First-principles data

gas-phase formation of MoO$_2$(OOH)F and HF from MoO$_2$F$_2$ and H$_2$O$_2$ by protonolysis; ωB97X-D3(BJ); Mo-F distance (reacting bond in the first reactant) 1.84 Å; Mo-F Mayer bond order (reacting bond in the first reactant) 0.82; Hirshfeld charge on the Mo in the first reactant 1.10 e; H-O distance (reacting bond in the second reactant) 0.97 Å; H-O Mayer bond order (reacting bond in the second reactant) 0.98